With vdW-DF-cx, we obtain for a 2D sheet of In3GaTeSe3 (remark: doubtful: it includes the strain energy of another functional's geometry) an energy of mixing from In3GaSe4 and In3GaTe4 as such sheets of 8.894 meV/atom.
Calculations on a sheet of In3GaTe2Se2 with HSE06 (remark: doubtful: it includes the strain energy of another functional's geometry) yield an energy of mixing from In3GaSe4 and In3GaTe4 as such sheets of 16.15 meV/atom.